Simulation summary

1. tetragonal Fe₂Co in I4/mmm, #139: AM05 magnetic moment 2.31 μ_B/atom
2. CaSr2As2 in P-3m1: LDA B_0 44 GPa
3. orthorhombic MgMn₂Se₂Te in Imm2, #44: PET-OMat-S (machine-learned potential) (remark: not the ground state) volume per atom 28.3 Å³ per atom
4. tetragonal Ti₄MoRu₃ in P4/mmm, #123: BEEF-vdW volume per atom 15.0 Å³ per atom
5. orthorhombic In₃Ga₂P₃As₂ in Imm2, #44, ε_biax = -1% in the (001) plane: HSE06 (remark: without LO-TO splitting) top zone-centre optical mode 356 1/cm
6. Cd6S2Te3Se in Cm: PBEsol (remark: without LO-TO splitting) top zone-centre optical mode 263 1/cm
7. α-cristobalite germanium dioxide in P4₁2₁2, #92, biaxially strained by +3% in the (110) plane, cell otherwise fixed: PBEsol E(ε) − E(0) 3.751 meV atom⁻¹, ⟨σ_∥⟩ (tension positive) 1.295 GPa
8. trigonal NaGaAsH in P3m1, #156: PBEsol (remark: doubtful) static dielectric constant ε_0 14.1